{"compound": "6-cation-layer unsupported (001) slab of anatase TiO2 (space group I41/amd)", "system": "2×2 cell, with 6 H2O taken up on each face per 57 Å² cell", "method": "r2SCAN on r2SCAN+rVV10 geometries", "remark": "not checked against measurements; these methods wrongly put other TiO2 phases below rutile", "formation energy from bulk rutile (P42/mnm) and free H2O molecules at 0 K [meV per cation]": -178.3, "bulk energy of the corresponding polymorph with respect to rutile (P42/mnm) [meV per cation]": -42.5}
{"compound": "4H-silicon carbide", "space_group": "#186", "system": "fluorine interstitial (F_i), 4H polytype, charge -1, atom: Si with 1 F at 1.87 Å and 4 C at 1.91 to 1.94 Å, 1.9 Å from the defect", "method": "HSE06 ΔSCF on r2SCAN geometries", "remark": "such values missed their lab check; the frozen core may make Si's shifts 10 to 20% too large", "Si 2p core-level shift relative to the same site in the perfect crystal [eV]": -0.26, "Si 2p binding energy minus its site-averaged value in the defect-free lattice [eV]": -0.24}
{"compound": "amorphous HfO2 with 6.7 OH per nm²", "system": "reaction O-H* + MoF6 → O-MoF5* + HF (with that O pulled off the surface), 1.19 nm² cell, gas at 10 Pa", "method": "transition-state theory on r2SCAN+rVV10", "remark": "not checked against measurements; one patch of a glass that a learned potential made; other bonds change too; with estimated vibrations", "Arrhenius activation energy for product desorption into the gas phase at 250 °C [eV]": 0.69, "base-10 logarithm of the Arrhenius A factor for release of the gaseous product from the surface, in s⁻¹, at 250 °C": 17.1, "base-10 logarithm of the product desorption rate constant in s⁻¹ at 250 °C": 10.4}
{"compound": "clean cubic TaN(100) in a distorted geometry", "system": "surface Ta atom (bonded to 5 N, and to O of the adsorbate; 0.5 Å below the adsorbate-free surface's top heavy atom; one of 2 alike) beside intact adsorbed O2, coverage 0.65 per nm²", "method": "PBEsol ΔSCF on r2SCAN+rVV10 geometries", "remark": "its lab check passed, but had no case like this; the thin slab distorts; the surface is metastable, as it has a lower form; the slab is probably too thin, so it may be 0.4 eV off; at best metastable, as a reacted form is lower", "Ta 4f7/2 CLS relative to the substrate component [eV]": -0.18}
{"compound": "H-terminated Si(111) surface, one H atop each top Si atom, after Br substitution of 7.8 H nm⁻²", "system": "removal of one surface atom as SiBr2(g), 1.15 nm² cell", "method": "rev-vdW-DF2//r2SCAN+rVV10", "remark": "not checked against measurements; an upper bound; its electronic state is in doubt", "energy of removal at the most favourable site found, using surface ligands where any are needed [eV]": 5.04}
{"compound": "glassy InGaZnO4", "system": "In atom (bonded to 6 O; 3.40 Å from the defect) at interstitial H (charge -1; as a hydroxyl; nearest metals Zn at 2.3 Å, Ga at 2.3 Å, In at 2.6 Å, Ga at 2.7 Å and Ga at 3.2 Å)", "method": "HSE06 on r2SCAN geometries", "remark": "such values missed their lab check, which had only other elements; a learned potential made the glass; it may ionize in a larger cell; metals trap two of the electrons, and in HSE06 such forms are almost never as stable as charge +1; includes a lasting rearrangement of the glass", "¹¹⁵In quadrupolar coupling constant C_Q [MHz]": 257}
{"compound": "non-crystalline In-Zn oxide of metal composition In:Zn = 1:2", "system": "In atom (bonded to 4 O; to 5 O without the defect; 2.61 Å from the defect) at an O vacancy holding one H (charge +1; as H on metal; the missing O was bonded to 3 In and 1 Zn; nearest metals Zn at 2.1 Å, In at 2.1 Å, In at 2.6 Å, In at 3.1 Å and In at 3.2 Å)", "method": "LAK on r2SCAN geometries", "remark": "such values missed their lab check, which had only other elements; a learned potential made the glass", "¹¹⁵In quadrupolar coupling constant C_Q [MHz]": 300}
{"compound": "c-boron nitride", "system": "substitutional hafnium impurity at the boron site (Hf_B)", "method": "DFT-r2SCAN", "shortest Hf–N separation, defect charge +1 [Å]": 1.88, "magnitude of the Hf displacement from its lattice site for defect charge +1 [Å]": 0.03}
{"compound": "amorphous In-Ga-Zn oxide (In:Ga:Zn = 1:3:6)", "system": "In atom (with a share of the trapped electrons; neighbours O at 2.09, 2.18, 2.32, 2.57 and 2.61 Å; nearest metal Zn at 2.78 Å; 1.91 Å from the defect) at an O vacancy (charge 0; the missing O was bonded to 1 In and 2 Zn; nearest metals Zn at 1.6 Å, Zn at 1.7 Å, In at 1.9 Å, Zn at 3.0 Å and Zn at 3.0 Å)", "method": "DFT-r2SCAN", "remark": "not checked against measurements; a learned potential made the glass; with the core hole its sign may differ", "initial-state In 1s core-level binding energy shift relative to the In average in the defect-free film [eV]": 0.48, "initial-state ΔBE(In 1s) vs. the same atom without the defect [eV]": 0.37}
{"compound": "SiCl3OC(CH3)(CHC(CH3)(O))/IrSi(011) (Si-terminated, cell axes b < a < c)", "method": "rev-vdW-DF2", "remark": "this method missed its lab check on binding energies; a lower, chelated state may have been missed", "ΔG_ads (harmonic approximation, 200 °C, 10 Pa) [eV]": -0.66, "ΔG_ads (harmonic approximation, 300 °C, 10 Pa) [eV]": -0.35, "ΔG_ads (harmonic approximation, 400 °C, 10 Pa) [eV]": -0.05}
{"compound": "bare tungsten(110)", "system": "reaction Mo(CO)6 → Mo(CO)5* + CO* at a full inhibitor layer of (dimethylamino)trimethylsilane (bound by SiMe3(NMe2) → SiC5H14N* + ½ H2; 2.0 per nm²), less one molecule per cell,, 1.48 nm² cell", "method": "r2SCAN+rVV10", "remark": "not checked against measurements; other bonds change too", "ΔE_rxn (separated reactants → adsorbed products) [eV]": -6.32}
{"compound": "ZrO2 in the monoclinic P21/c phase, La substituting on 12.5% of cation sites and F on 6.25% of anion sites", "system": "stress-free, one quasi-random Zr28La4O60F4 cell", "method": "HSE06 on r2SCAN+rVV10 geometries", "remark": "not checked against measurements", "theoretical band gap Eg (counting any defect levels) [eV]": 5.47}